First-principles data

When BHCl₂* on Mo(321) is calculated with optB88-vdW//rev-vdW-DF2 (remark: the same calculation in rev-vdW-DF2 missed its lab check on binding energies; some starts fell apart, so it may be short-lived), the Gibbs adsorption energy within the harmonic approximation at 200 °C and 10 Pa is -1.12 eV, the Gibbs adsorption energy within the harmonic approximation at 300 °C and 10 Pa is -0.86 eV and the Gibbs adsorption energy within the harmonic approximation at 400 °C and 10 Pa is -0.60 eV.
We ran optB88-vdW//rev-vdW-DF2 on SiH2Cl2 adsorbed on Co/Si-terminated CoSi(100) (remark: the same calculation in rev-vdW-DF2 missed its lab check on binding energies; some starts fell apart, so it may be short-lived) and found that its Gibbs adsorption energy within the harmonic approximation at 200 °C and 10 Pa is -0.33 eV, its Gibbs adsorption energy within the harmonic approximation at 300 °C and 10 Pa is -0.07 eV and its Gibbs adsorption energy within the harmonic approximation at 400 °C and 10 Pa is 0.18 eV.
We ran rev-vdW-DF2 on SiI₃OH adsorbate on the silicon-terminated (112) face of tetragonal-phase MoSi₂ (remark: this method missed its lab check on binding energies) and found that its Gibbs adsorption energy within the harmonic approximation at 200 °C and 10 Pa is 0.59 eV, its Gibbs adsorption energy within the harmonic approximation at 300 °C and 10 Pa is 0.88 eV and its Gibbs adsorption energy within the harmonic approximation at 400 °C and 10 Pa is 1.16 eV.
We ran optB88-vdW//rev-vdW-DF2 on cyclo[CH₂CH₂CH₂CH₂CH₂] adsorbed on silicon-terminated C54-TiSi₂(111) (remark: the same calculation in rev-vdW-DF2 missed its lab check on binding energies) and found that its Gibbs adsorption energy within the harmonic approximation at 200 °C and 10 Pa is 0.65 eV, its Gibbs adsorption energy within the harmonic approximation at 300 °C and 10 Pa is 0.87 eV and its Gibbs adsorption energy within the harmonic approximation at 400 °C and 10 Pa is 1.10 eV.
We ran r2SCAN+rVV10//rev-vdW-DF2 on CH₃Cl* on Cu(111) (remark: the same calculation in rev-vdW-DF2 missed its lab check on binding energies) and found that its Gibbs adsorption energy within the harmonic approximation at 200 °C and 10 Pa is 0.58 eV, its Gibbs adsorption energy within the harmonic approximation at 300 °C and 10 Pa is 0.78 eV and its Gibbs adsorption energy within the harmonic approximation at 400 °C and 10 Pa is 0.98 eV.
When CH₃CH(CH₃)NH₂ on a NiSi(010) surface terminated by both Ni and Si atoms (indexed with b < a < c) is calculated with optB88-vdW//rev-vdW-DF2 (remark: the same calculation in rev-vdW-DF2 missed its lab check on binding energies), the Gibbs adsorption energy within the harmonic approximation at 200 °C and 10 Pa is -0.24 eV, the Gibbs adsorption energy within the harmonic approximation at 300 °C and 10 Pa is 0.02 eV and the Gibbs adsorption energy within the harmonic approximation at 400 °C and 10 Pa is 0.28 eV.
When Al(C₂H₅)₂Cl on Al-terminated θ-CuAl₂(001) is calculated with optB88-vdW//rev-vdW-DF2 (remark: the same calculation in rev-vdW-DF2 missed its lab check on binding energies), the Gibbs adsorption energy within the harmonic approximation at 200 °C and 10 Pa is -0.24 eV, the Gibbs adsorption energy within the harmonic approximation at 300 °C and 10 Pa is 0.02 eV and the Gibbs adsorption energy within the harmonic approximation at 400 °C and 10 Pa is 0.29 eV.
When Ni(iPr-amd)2 adsorbed on Si-terminated NiSi2(111) (iPr-amd: N,N'-diisopropylacetamidinate) is calculated with rev-vdW-DF2 (remark: this method missed its lab check on binding energies), the Gibbs adsorption energy within the harmonic approximation at 200 °C and 10 Pa is -1.38 eV, the Gibbs adsorption energy within the harmonic approximation at 300 °C and 10 Pa is -1.02 eV and the Gibbs adsorption energy within the harmonic approximation at 400 °C and 10 Pa is -0.66 eV.
We ran optB88-vdW//rev-vdW-DF2 on AlH₂Cl adsorbate on RuAl(100), Al-terminated (remark: the same calculation in rev-vdW-DF2 missed its lab check on binding energies) and found that its Gibbs adsorption energy within the harmonic approximation at 200 °C and 10 Pa is -1.07 eV, its Gibbs adsorption energy within the harmonic approximation at 300 °C and 10 Pa is -0.80 eV and its Gibbs adsorption energy within the harmonic approximation at 400 °C and 10 Pa is -0.54 eV.
When HF adsorbed on Co(0001) is calculated with optB88-vdW//rev-vdW-DF2 (remark: the same calculation in rev-vdW-DF2 missed its lab check on binding energies), the Gibbs adsorption energy within the harmonic approximation at 200 °C and 10 Pa is 0.69 eV, the Gibbs adsorption energy within the harmonic approximation at 300 °C and 10 Pa is 0.87 eV and the Gibbs adsorption energy within the harmonic approximation at 400 °C and 10 Pa is 1.05 eV.
We ran RPBE//rev-vdW-DF2 on C₂H₂ adsorbed on CsCl-type RuSi(110) with Ru/Si termination (remark: the same calculation in rev-vdW-DF2 missed its lab check on binding energies) and found that its Gibbs adsorption energy within the harmonic approximation at 200 °C and 10 Pa is 0.19 eV, its Gibbs adsorption energy within the harmonic approximation at 300 °C and 10 Pa is 0.45 eV and its Gibbs adsorption energy within the harmonic approximation at 400 °C and 10 Pa is 0.71 eV.
When c-CH(CH₃)CH₂CH₂CH₂CH₂/Ir(211) is calculated with rev-vdW-DF2 (remark: this method missed its lab check on binding energies), the Gibbs adsorption energy within the harmonic approximation at 200 °C and 10 Pa is 0.31 eV, the Gibbs adsorption energy within the harmonic approximation at 300 °C and 10 Pa is 0.57 eV and the Gibbs adsorption energy within the harmonic approximation at 400 °C and 10 Pa is 0.82 eV.
When SiO adsorbed on Ni-terminated δ-Ni2Si(100) (axes b < a < c) is calculated with optB88-vdW//rev-vdW-DF2 (remark: the same calculation in rev-vdW-DF2 missed its lab check on binding energies), the Gibbs adsorption energy within the harmonic approximation at 200 °C and 10 Pa is -1.10 eV, the Gibbs adsorption energy within the harmonic approximation at 300 °C and 10 Pa is -0.85 eV and the Gibbs adsorption energy within the harmonic approximation at 400 °C and 10 Pa is -0.61 eV.
We ran rev-vdW-DF2 on Ti(N(CH3)2)2Cl2 adsorbed on N/Ti-terminated TiN(100) (remark: this method missed its lab check on binding energies) and found that its Gibbs adsorption energy within the harmonic approximation at 200 °C and 10 Pa is -1.55 eV, its Gibbs adsorption energy within the harmonic approximation at 300 °C and 10 Pa is -1.17 eV and its Gibbs adsorption energy within the harmonic approximation at 400 °C and 10 Pa is -0.80 eV.
When CH₂CCHC(CH₂)OH(ads) on the mixed Sc–Si termination of ScSi(010) (unit cell edges c < a < b) is calculated with r2SCAN+rVV10//rev-vdW-DF2 (remark: the same calculation in rev-vdW-DF2 missed its lab check on binding energies), the Gibbs adsorption energy within the harmonic approximation at 200 °C and 10 Pa is -1.82 eV, the Gibbs adsorption energy within the harmonic approximation at 300 °C and 10 Pa is -1.53 eV and the Gibbs adsorption energy within the harmonic approximation at 400 °C and 10 Pa is -1.24 eV.
We ran rev-vdW-DF2 on SiBr₃CH₃ adsorbate on NbSi₂(101̄2), Si-terminated (remark: this method missed its lab check on binding energies) and found that its Gibbs adsorption energy within the harmonic approximation at 200 °C and 10 Pa is 0.81 eV, its Gibbs adsorption energy within the harmonic approximation at 300 °C and 10 Pa is 1.07 eV and its Gibbs adsorption energy within the harmonic approximation at 400 °C and 10 Pa is 1.32 eV.